Simulation summary

a single Al adatom at a B step (with a triangular microfacet) of Rh(111)
functional: transition-state theory on r²SCAN+rVV10 with PBEsol's prefactor
remark: this method missed its lab check on barriers; the slab's magnetism may be an artefact
interlayer mass-transport rate per path, hopping mechanism, downward, at 25 °C: 470 s⁻¹
interlayer mass-transport rate per path, hopping mechanism, downward, at 100 °C: 47000 s⁻¹
interlayer mass-transport rate per path, hopping mechanism, downward, at 250 °C: 8.9e+06 s⁻¹
interlayer mass-transport rate per path, hopping mechanism, downward, at 400 °C: 1.6e+08 s⁻¹

the sublimation Al2(C11H23NO3)2(Me)2(s) → Al2(C11H23NO3)2(Me)2(g) (C11H23NO3 has SMILES COCCN(CC(C)(C)[O-])CC(C)(C)[O-]), molecular crystal, space group P-1, 1 formula unit per primitive cell
functional: r²SCAN+rVV10//rev-vdW-DF2
remark: the same calculation in rev-vdW-DF2 missed its lab check on differences between like compounds
sublimation energy excluding zero-point and thermal contributions: 204.7 kJ/mol
enthalpy of sublimation at 298 K: 198.3 kJ/mol

H-saturated Si(110) (one H per surface Si) after addition of 6.4 H/nm², recoil ejection of H from the surface, PKA: outermost H with 1 H–Si bond to the surface, direction: outward normal, cell: 1.25 nm², temperature: 0 K
functional: HSE06 on r²SCAN geometries
remark: the same calculation in r2SCAN missed its lab check on differences between elements' cohesive energies
energy to remove a neutral H atom to infinity without relaxation: 3.81 eV

aqueous [Cr(C2H8N2)(OH)(H2O)3]²⁺, octahedral, quartet, ligand bound by 2 amine N; ligand, in any protonation state: ethylenediamine
functional: B3LYP-D4/C-PCM with 12 explicit outer waters
d_av(Cr–N_amine): 2.083 Å
average Cr–OH bond length: 1.926 Å
mean Cr–O(aqua) distance: 2.032 Å
count of donated hydrogen bonds to outer-sphere water: 7
H-bond count with outer waters (solute as acceptor): 4

Zn migration along the hcp Ru (11-24)[1-100] symmetric tilt GB
functional: DFT-PBEsol
remark: the same calculation in r2SCAN missed its lab check
ΔE_seg (reference: most stable solute site in bulk Ru, negative = segregation favored): -0.75 eV

a-HfO2/a-SiO2 interface with a nearby oxygen vacancy, distance from interface 1 into the amorphous SiO2: 0.8 Å
functional: hybrid DFT (HSE06)
remark: one site in one model; a metastable level; a lower state of another sort isn't counted; this method missed its lab check
E_t − E_v (-1/-2), a-HfO2: 4.49 eV

hydroxylated α-Al2O3(0001), with 15.3 bridging OH per nm², band of the bend of CH bonded to two C and Ru (the 4th highest in wavenumber of 5 such; 2 modes per cell) at the reacting site after the step O-H* + Ru(EtCp)2 → O-Ru(EtCp)* + EtCpH, 1.4 nm² cell
functional: r²SCAN+rVV10
remark: such values missed their lab check in r2SCAN+rVV10; the product may have lower forms
minimum harmonic wavenumber among the band's modes: 871 1/cm
harmonic vibrational frequency of the band's highest mode: 902 1/cm
harmonic wavenumber for polarization perpendicular to the surface: 889 1/cm
harmonic vibrational frequency (E ∥ surface): 897 1/cm

amorphous In-Zn oxide (In:Zn = 2:1), In atom (bonded to 6 O at 2.12 to 2.30 Å), defect-free, quenched sample 3
functional: LAK on r²SCAN geometries
remark: such values missed their lab check, which had only other elements; a learned potential made the glass; the sign means little, as η is near 1
¹¹⁵In NMR quadrupolar coupling parameter C_Q: 155 MHz

gaseous BCl(NMe2)2, name: chlorobis(dimethylamino)borane
functional: binary-encounter-Bethe (BEB) theory on G0W0 levels//ωB97X-D3(BJ)
remark: this method missed its lab check
maximum total EI cross section: 22.3 Å²

amorphous In-Zn oxide (In:Zn = 1:1), O atom (bonded to 2 In and 2 Zn at 1.96 to 2.23 Å), defect-free, quenched sample 6
functional: LAK on r²SCAN geometries
remark: such values missed their lab check; a learned potential made the glass; the sign means little, as η is near 1
oxygen-17 quadrupolar coupling C_Q: 1.61 MHz

thermal ALD of Ir on Ir(100) from IrF6, then N2H4, doses: 10 Pa for 2 s then 100 Pa for 10 s, with 5 s purges
functional: a mean-field microkinetic model on RPBE//rev-vdW-DF2 (worse than guessing on published processes)
remark: this model missed its lab check; etching; that may be false, as this functional puts deposition too far uphill
net number of Ir atoms deposited per unit area per cycle at 100 °C: -0.20 atoms/nm²
net number of Ir atoms deposited per unit area per cycle at 200 °C: -12 atoms/nm²
net number of Ir atoms deposited per unit area per cycle at 300 °C: -12 atoms/nm²
net number of Ir atoms deposited per unit area per cycle at 400 °C: -11 atoms/nm²

an extra Co atom in amorphous Sc2O3, charge +3, Fermi level at mid-gap, mean over cells' lowest sites
functional: HSE06 on r²SCAN geometries
remark: not checked against measurements; a learned potential made the glass
E_sol vs. isolated Co atom: -2.31 eV